DFT results

Ti2RuZn in P4/mmm, -2% uniaxial strain along [001]
functional: SCAN
N(E) within ~0.2 eV of E$_{F}$: 0.381 states/eV per atom
Fermi-surface average of v$_{F}$: 3.370 10⁵ m/s

Ti2ZrVGe2 in P-4m2
functional: SG4
N(E) within ~0.2 eV of E$_{F}$: 0.866 states/eV per atom

PtCaSi$_{2}$ in P6$_{3}$/mmc, no. 194
functional: AM05
remark: doubtful: the average over energy may be far from the value at the Fermi level itself, and can even change the other way
N(E) within ~0.2 eV of E$_{F}$: 0.363 states/eV per atom

RhSrBaGe in R3m, no. 160
functional: PBEsol
N(E) within ~0.2 eV of E$_{F}$: 1.082 states/eV per atom
Fermi-surface average of v$_{F}$: 1.962 10⁵ m/s
arithmetic mean of the Voigt and Reuss shear moduli: 8.11 GPa
VRH Young's modulus: 21.82 GPa
elastic stiffness c11: 63.40 GPa
elastic stiffness c12: 34.58 GPa

CuPd$_{2}$Ga in Fm$\bar{3}$m, no. 225
functional: PBEsol+SOC
N(E) within ~0.2 eV of E$_{F}$: 0.440 states/eV per atom

ordered Ta$_{0.5}$Nb$_{1.5}$Ni in Amm2, no. 38, (100) biaxial strain, ε$_{∥}$ = -2.4%, ε$_{⊥}$ = 0
functional: r2SCAN
N(E) within ~0.2 eV of E$_{F}$: 0.750 states/eV per atom
E$_{strained}$ − E$_{unstrained}$: 24.69 meV per atom
average in-plane normal stress (+ tensile, − compressive): -11.29 GPa

NiCoSi$_{2}$ in Pmn2$_{1}$, no. 31
functional: PBEsol
N(E) within ~0.2 eV of E$_{F}$: 0.334 states/eV per atom

BaScAu2Ga2 in P-3m1
functional: PBEsol
N(E) within ~0.2 eV of E$_{F}$: 0.554 states/eV per atom
arithmetic mean of the Voigt and Reuss shear moduli: 31.31 GPa
VRH Young's modulus: 82.04 GPa
elastic stiffness c11: 153.7 GPa
elastic stiffness c12: 71.35 GPa
elastic stiffness c13: 29.18 GPa

NiCuAl in Cmcm, +1.2% biaxial strain in the (010) plane
functional: r2SCAN
N(E) within ~0.2 eV of E$_{F}$: 0.284 states/eV per atom
E$_{strained}$ − E$_{unstrained}$: 3.100 meV per atom
average in-plane normal stress (+ tensile, − compressive): 3.421 GPa

SnRhCoMn in Pmmm, no. 47
functional: PBEsol
N(E) within ~0.2 eV of E$_{F}$: 0.426 states/eV per atom
Fermi-surface average of v$_{F}$: 2.882 10⁵ m/s
electron spin polarization in an energy window around E$_{F}$: 22.76 %
arithmetic mean of the Voigt and Reuss shear moduli: 71.49 GPa
VRH Young's modulus: 189.8 GPa
maximum local spin moment: 3.528 Bohr magnetons

MoVSi$_{3}$Ge in Cm, no. 8, (100) biaxial strain, ε = +3%
functional: optB88-vdW
N(E) within ~0.2 eV of E$_{F}$: 0.384 states/eV per atom

PdNb$_{2}$Si$_{2}$ in Immm, no. 71
functional: r2SCAN+rVV10
N(E) within ~0.2 eV of E$_{F}$: 0.304 states/eV per atom

ZnCuBa$_{2}$ in R3m, no. 160
functional: rev-vdW-DF2
N(E) within ~0.2 eV of E$_{F}$: 0.836 states/eV per atom
Fermi-surface average of v$_{F}$: 3.960 10⁵ m/s

AuSn2 in R-3m, +1.5% shear strain between [11-20] and [0001]
functional: optB88-vdW
N(E) within ~0.2 eV of E$_{F}$: 0.535 states/eV per atom
Fermi-surface average of v$_{F}$: 9.030 10⁵ m/s
E$_{strained}$ − E$_{unstrained}$: -0.029 meV per atom
shear stress τ: 0.063 GPa

Pt3Zn in Cmmm
functional: HSE06
N(E) within ~0.2 eV of E$_{F}$: 0.582 states/eV per atom
Fermi-surface average of v$_{F}$: 6.020 10⁵ m/s

WRu2Co in P4/mmm
functional: LDA
N(E) within ~0.2 eV of E$_{F}$: 0.837 states/eV per atom
Fermi-surface average of v$_{F}$: 4.188 10⁵ m/s

PtRh$_{2}$Mo$_{3}$ in P4/mmm, no. 123
functional: HSE06
N(E) within ~0.2 eV of E$_{F}$: 0.410 states/eV per atom
arithmetic mean of the Voigt and Reuss shear moduli: 169.3 GPa
VRH Young's modulus: 429.2 GPa
elastic stiffness c11: 636.9 GPa
elastic stiffness c12: 75.41 GPa
elastic stiffness c13: 209.9 GPa

TiGe in P4/mmm, no. 123
functional: HSE06
N(E) within ~0.2 eV of E$_{F}$: 0.398 states/eV per atom
Fermi-surface average of v$_{F}$: 4.938 10⁵ m/s

AlGa in R-3m
functional: PBEsol
N(E) within ~0.2 eV of E$_{F}$: 0.397 states/eV per atom
Fermi-surface average of v$_{F}$: 14.13 10⁵ m/s
intraband plasma frequency ω$_{p}$ (isotropic average): 12.53 eV
Drude plasma frequency for light polarized in the basal plane: 12.36 eV
Drude plasma energy ħω_p along the c axis: 12.86 eV
⟨ρλ⟩ (orientational average): 5.072 10⁻¹⁶ Ω m²

eta-Sn$_{4}$Au in Ccce, no. 68, uniaxial strain ε = -0.8% along [001]
functional: r2SCAN
N(E) within ~0.2 eV of E$_{F}$: 0.406 states/eV per atom
E$_{strained}$ − E$_{unstrained}$: 0.461 meV per atom
σ$_{uniaxial}$ (tensile > 0): -0.621 GPa

MoSSe in P2$_{1}$/m, no. 11, same cell size and shape as ZrSSe
functional: r2SCAN+rVV10
N(E) within ~0.2 eV of E$_{F}$: 0.633 states/eV per atom

ZrNiSi in P-62m
functional: r2SCAN+rVV10+SOC
N(E) within ~0.2 eV of E$_{F}$: 0.489 states/eV per atom

Sr2AuO4 in I4/mmm
functional: PBEsol
N(E) within ~0.2 eV of E$_{F}$: 0.078 states/eV per atom
arithmetic mean of the Voigt and Reuss shear moduli: 55.57 GPa
VRH Young's modulus: 144.8 GPa
elastic stiffness c11: 230.4 GPa
elastic stiffness c12: 63.08 GPa
elastic stiffness c13: 62.87 GPa

InPd$_{6}$V in P4/mmm, no. 123
functional: LDA
N(E) within ~0.2 eV of E$_{F}$: 0.605 states/eV per atom
electron spin polarization in an energy window around E$_{F}$: 33.55 %
maximum local spin moment: 0.309 Bohr magnetons